Calculated properties

At the DLPNO-CCSD(T)/CBS//B3LYP-D4 plus ωB97M-V/SMD solvation level, the aqueous-phase reaction between HCl and AlCl2(AsH2)(H2O) forming AsH3 and AlCl3(H2O) (un-ionized molecules at 1 M in pure water, without explicit solvation) (remark: checked against only a few measurements) shows a ΔrG(25 °C) of -107.0 kJ/mol.
At the optB88-vdW//rev-vdW-DF2 level, the reaction Al(hfac)(CH3)2* → Al(CH3)2* + hfac* on Cu(111) (hfac: hexafluoroacetylacetonate) (remark: this method puts whole depositions too far uphill) shows an energy of reaction with all species adsorbed separately of 1.37 eV.
At the r2SCAN level, the 12 In atoms in amorphous phase of In-Ga-Zn-O with 1:4:1 cation stoichiometry (non-defective cell, melt-quench realization 8) (remark: such values missed their lab check, which had only other elements; a learned potential made the glass) shows a site-averaged absolute value of C_Q for ¹¹⁵In (all In sites) of 168 MHz, a mean indium-115 quadrupolar coupling magnitude C_Q for the 3 atoms with 5 oxygen nearest neighbours of 172 MHz and a mean indium-115 quadrupolar coupling magnitude C_Q for the 7 atoms with 6 oxygen nearest neighbours of 152 MHz.
At the transition-state theory on HSE06-D3(BJ)//r2SCAN+rVV10 level, the reaction O-H* + O-GeH3* → (O)2GeH2* + H2 (later ligand exchange; following O-H* + Ge2H6 → O-GeH3* + GeH4; the grafted Ge is bonded to one O of the surface; GeH3 = germyl) on amorphous SiO2 with a surface OH concentration of 4.1 per nm² (lateral cell area of 1.45 nm²) (remark: r2SCAN+rVV10 missed its lab check on barriers; may be largely strain; one patch of a glass that a learned potential made) shows a base-10 logarithm of the barrier-crossing rate constant in s⁻¹ at 100 °C of -15.5, a base-10 logarithm of the barrier-crossing rate constant in s⁻¹ at 200 °C of -9.8, a base-10 logarithm of the barrier-crossing rate constant in s⁻¹ at 300 °C of -6.1 and a base-10 logarithm of the barrier-crossing rate constant in s⁻¹ at 400 °C of -3.5.
At the r2SCAN+rVV10 level, a metal–ferroelectric–metal stack (P4mm BaTiO3 (001) film, VN (001) electrodes, short-circuited) (16 cation planes thick, ending in TiO2 below and BaO above, rock-salt VN strained to fit the film, abrupt single-domain model, polarized toward the top interface) (remark: not checked against measurements; carriers spilled into the film in r2SCAN+rVV10, so barriers and fields reflect a pinned band edge, not the interface) shows an out-of-plane zero-field polarization of the structure at the film center of 34.8 μC/cm² and a D-field in the middle of the film of 34.9 μC/cm².
According to r2SCAN+rVV10//rev-vdW-DF2, Al(C2H5)3 adsorbed on Al-terminated RuAl(100) precovered with 1.9 dmbd per nm² (1.61 nm² cell, dmbd: 2,3-dimethylbutadiene) (remark: the same calculation in rev-vdW-DF2 missed its lab check on clean surfaces; the clean surface's cell may differ in width) has an adsorption energy relative to that on the clean surface (positive = destabilized) of 0.70 eV.
According to HSE06 on r2SCAN+rVV10 geometries, the polar Pca2₁ phase of ZrO2 with 6.25 cat.% Mg and 12.5 cat.% Nb (zero stress, single Zr26Nb4Mg2O64 SQS, homogeneous polarization switching via the tetragonal phase) has a theoretical energy gap (at the transition state) of 4.6 eV.
According to DD-PBE0 on HSE06 geometries, Ga_P in zinc-blende indium(III) phosphide [F-43m] (q = -1, S = 1/2, approximately C1 symmetry) has a combined contribution of all gallium atoms to the net spin magnetisation of 0.29 electrons, a combined contribution of all indium atoms to the net spin magnetisation of 0.33 electrons and a combined contribution of all phosphorus atoms to the net spin magnetisation of 0.39 electrons.
At the r2SCAN+rVV10 on r2SCAN geometries level, an extra Mo atom in amorphous GeSe (charge 0, mean over cells' lowest sites) (remark: not checked against measurements; a learned potential made the glass) shows a solution energy relative to bulk Mo of 0.34 eV and a solution energy relative to an isolated Mo atom of -5.65 eV.
According to r2SCAN, an In atom (bonded to 5 O at 2.08 to 2.22 Å) in amorphous phase of In-Ga-Zn-O with 1:3:2 cation stoichiometry (non-defective cell, melt-quench realization 6) (remark: such values missed their lab check, which had only other elements; a learned potential made the glass) has a C_Q(¹¹⁵In) of -192 MHz and a quadrupolar asymmetry parameter ηQ of 0.50.
According to HSE06 ΔSCF on r2SCAN geometries, the metal atom (of those within 4 Å) whose 1s level changes most at an O vacancy (charge +2) in InGaZnO4 in a low-density amorphous state at 4.75 g/cm³ (remark: not checked against measurements; a learned potential made the glass; some sites include a lasting rearrangement of the glass) has a Zn 2p binding energy shift scatter (1σ, 14 sites where the selected atom is Zn) of 0.53 eV.
According to PBEsol + non-self-consistent spin-orbit coupling on rescaled r2SCAN geometries, an unsupported nanowire of diameter 1.08 nm with its axis along [2-1-10], made of hexagonal NbSi2 (niobium disilicide) [P6_222] (30 atoms per unit cell, composition Nb10Si20, T = 300 K, transport along the wire axis) (remark: not checked against measurements; partly reconstructed from the ideal cut; functionals differ widely on its moments; its moments gain little, and may vanish with more k-points; very sensitive to the Fermi level) has a ballistic Landauer conductance at μ − EF = -0.2 eV of 2.56 G₀, a ballistic Landauer conductance at μ − EF = -0.1 eV of 2.84 G₀, a ballistic Landauer conductance at μ − EF = +0.1 eV of 3.30 G₀ and a ballistic Landauer conductance at μ − EF = +0.2 eV of 3.30 G₀.
At the r2SCAN level, interstitial hydrogen close to the interface between Al2O3 and Al0.25Ga0.75N(0001) (4.6 Å into amorphous Al2O3 from interface 2 (N face, (000-1), of Al0.25Ga0.75N against Al2O3), bonded to 1 O at charge +1 and to 1 Al at charge -1, EF at the Al0.25Ga0.75N VBM, vs. H2 molecules) (remark: one site in one model; not checked against measurements) shows a formation energy of the defect with charge q = 0 of 2.33 eV and a formation energy of the defect with charge q = -1 of 3.25 eV.
At the HSE06 level, a Ga vacancy with added 3 H near the interface of pseudomorphic Al0.25Ga0.75N on GaN(0001) (4.2 Å into the Al0.25Ga0.75N from interface 1, the Ga face, (0001), of GaN against Al0.25Ga0.75N) (remark: one site in one model; not checked against measurements) shows a binding energy (positive if bound) relative to 3 separate atoms of interstitial H 5.0 Å into the Al0.25Ga0.75N (Fermi level at mid-gap of GaN) of 9.94 eV and a binding energy (positive if bound) relative to 3 separate atoms of interstitial H 5.0 Å into the Al0.25Ga0.75N (Fermi level at the CBM of GaN) of 8.36 eV.
According to r2SCAN on r2SCAN+rVV10 geometries, a C atom (in C8H13Pt; bonded to H and 2 C; C-C 1.37 to 1.45 Å) of reacted Pt(MeCp)Me3 (split into C8H13Pt (on Ge and Si) and CH3 (on Si)) on bare Si0.5Ge0.5(100), with buckled dimers (p(2×2)) (coverage 0.82 per nm²) (remark: one random arrangement of the alloy; other products may be lower; less sure, as electrons probably drifted into a level that the hole pulls down) has a final-state Bader charge of C, including the core-hole charge of -1.24 e and a core-hole-induced increase in the adsorbate's Bader electron count (overestimates CT) of 0.38.
According to optB88-vdW//rev-vdW-DF2, NH3 adsorbed on Rh(211) precovered with 9.4 NH per nm² (1.07 nm² cell) (remark: the same calculation in rev-vdW-DF2 missed its lab check on clean surfaces; it binds differently on the clean surface) has an adsorption energy relative to that on the clean surface (positive = destabilized) of 0.64 eV.